formula & case & method & remark & result \\
\hline
free pair of neutral beryllium and lanthanum atoms & lowest electronic state found, positive if the La end is positive & scalar-relativistic r2SCAN & - & dipole moment at R = 0.9 Å 2.13 D; dipole moment at R = 1 Å 2.89 D; dipole moment at R = 1.1 Å 3.59 D; dipole moment at R = 1.2 Å 4.20 D; dipole moment at R = 1.3 Å 4.70 D; dipole moment at R = 1.4 Å 5.10 D \\
free pair of neutral carbon and germanium atoms & lowest electronic state found, positive if the Ge end is positive & scalar-relativistic r2SCAN & - & dipole moment at R = 0.4 Å 0.90 D; dipole moment at R = 0.45 Å -0.08 D; dipole moment at R = 0.5 Å -0.28 D; dipole moment at R = 0.6 Å -0.15 D; dipole moment at R = 0.7 Å 0.21 D; dipole moment at R = 0.8 Å 0.62 D \\
gaseous Nb((CH3)3CNH)Cl4 & - & ωB97X-D3(BJ) & - & permanent dipole moment 5.23 D \\
gaseous Ca(acnac)2 & acnac: 4-methylamino-3-penten-2-onato & PBE0-D3(BJ) & - & total dipole moment 2.31 D; HOMO level -5.66 eV; calculated frontier orbital energy gap 4.86 eV; zero-point vibrational energy (ZPVE) 800.4 kJ/mol; S°_298 633 J/(mol K); wavenumber of the strongest IR-active mode in the harmonic approximation 1567 1/cm \\
gaseous Ru(Me-amd)2(CO)2 & Me-amd: N,N'-dimethylacetamidinate & ωB97X-D3(BJ) & - & permanent dipole moment 4.55 D \\
gaseous GaMe2(SMe) & name: (methanethiolato)dimethylgallium & ωB97M-V without VV10//ωB97X-D3(BJ) & - & total dipole moment 1.80 D \\
free pair of neutral neon and iodine atoms & lowest electronic state found, positive if the I end is positive & scalar-relativistic r2SCAN & - & dipole moment at R = 3 Å -0.20 D \\
gaseous Rh(CH3O)(cod) & cod: 1,5-cyclooctadiene & ωB97X-D3(BJ) & - & permanent dipole moment 2.54 D \\
gaseous Zr(GeH3)Cl3 & - & PBE0-D3(BJ) & - & total dipole moment 0.61 D; HOMO level -7.68 eV; calculated frontier orbital energy gap 4.83 eV; zero-point vibrational energy (ZPVE) 68.4 kJ/mol; S°_298 416 J/(mol K); wavenumber of the strongest IR-active mode in the harmonic approximation 764 1/cm \\
gaseous AlH2(NEt2) & - & PBE0-D3(BJ) & - & total dipole moment 1.15 D; HOMO level -6.45 eV; calculated frontier orbital energy gap 5.61 eV; zero-point vibrational energy (ZPVE) 401.5 kJ/mol; S°_298 375 J/(mol K); wavenumber of the strongest IR-active mode in the harmonic approximation 1924 1/cm \\
gaseous PtMe2(PMe3)2 & - & PBE0-D3(BJ) & - & total dipole moment 5.21 D; HOMO level -5.89 eV; calculated frontier orbital energy gap 5.50 eV; zero-point vibrational energy (ZPVE) 796.1 kJ/mol; S°_298 587 J/(mol K); wavenumber of the strongest IR-active mode in the harmonic approximation 958 1/cm \\
gaseous Zn(NCO)2 & name: bis(isocyanato)zinc & ωB97M-V without VV10//ωB97X-D3(BJ) & - & total dipole moment 0.58 D \\
an isolated pair of neutral B and I atoms & lowest electronic state found, positive if the I end is positive & scalar-relativistic r2SCAN & - & dipole moment at R = 0.5 Å 3.26 D; dipole moment at R = 0.6 Å 1.83 D; dipole moment at R = 0.7 Å -2.33 D; dipole moment at R = 0.8 Å -1.76 D; dipole moment at R = 0.9 Å 0.14 D; dipole moment at R = 1 Å 0.55 D \\
free pair of neutral sodium and bromine atoms & lowest electronic state found, positive if the Br end is positive & scalar-relativistic r2SCAN & - & dipole moment at R = 1.1 Å -1.28 D; dipole moment at R = 1.2 Å -2.11 D; dipole moment at R = 1.3 Å -3.17 D; dipole moment at R = 1.4 Å -4.28 D; dipole moment at R = 1.5 Å -5.20 D; dipole moment at R = 1.6 Å -5.82 D \\
free pair of neutral fluorine and rhodium atoms & lowest electronic state found, positive if the Rh end is positive & scalar-relativistic r2SCAN & - & dipole moment at R = 0.2 Å -1.02 D; dipole moment at R = 0.25 Å 1.85 D; dipole moment at R = 0.3 Å 1.47 D; dipole moment at R = 0.35 Å 1.49 D; dipole moment at R = 0.4 Å 1.37 D; dipole moment at R = 0.45 Å 0.86 D \\
gaseous Co(CO) & name: carbonylcobalt & ωB97M-V without VV10//ωB97X-D3(BJ) & spin-contaminated & total dipole moment 2.51 D \\